First-principles data

In3Ga2Sb5 (space group I-4m2); HSE06 (remark: doubtful: it includes the strain energy of another functional's geometry); ΔEf -0.22 eV per atom
Hf₄AlC₂Se (space group P6̄m2, #187); PBEsol; ΔEf -1.00 eV per atom
Na2YBiTe4 (space group P2/m); MACE-MPA-0 (machine-learned potential); ΔEf -0.97 eV per atom
VTaGe (space group I4/mmm, #139); LDA (remark: doubtful: it includes the strain energy of another functional's geometry); ΔEf -0.14 eV per atom
CsFeSb (space group P4/nmm); PBEsol; ΔEf -0.05 eV per atom
NaLaIn₂I₆ (space group R3, #146); PBEsol; ΔEf -1.18 eV per atom
MgDy₂S₃ (space group P3̄m1, #164); r²SCAN; ΔEf -2.14 eV per atom
Pd₄AuCuSn₄ (space group Pm, #6); r²SCAN; ΔEf -0.33 eV per atom
W₂VReS₈ (space group Imm2, #44); LDA (remark: doubtful: it includes the strain energy of another functional's geometry); ΔEf -1.01 eV per atom
Nb10Pb7 (space group P-31m); r²SCAN; ΔEf 0.22 eV per atom
Co₆AlGaSi₄ (space group P6/mmm, #191); LDA (remark: doubtful: it includes the strain energy of another functional's geometry); ΔEf -0.47 eV per atom
TaMoSi₂C₄ (space group P3m1, #156); r²SCAN; ΔEf 0.02 eV per atom